Computed values

## In2GaAlAs2P2 in Pmm2
DFT (PBE) results
bulk modulus: 62 GPa

## hexagonal HCdOCl in P6<sub>3</sub>mc
DFT-LDA results
remark: doubtful: it includes the strain energy of another functional's geometry
energy of formation: -1.30 eV/atom
observed: formation enthalpy = -119 kcal/mol (298 K)

## Rh3Si2, (0001) film, about 10 Å thick, with Pt for the outermost Rh
DFT (PBE) results
work function: 4.76 eV

## InAlP2 in Pmc21, (110) surface, 10.4 Å film
DFT (PBEsol) results
mean distance to the nearest neighbour: 2.378 Å
distance between the film's outermost nuclei: 8.543 Å
shortest distance between two atoms: 2.267 Å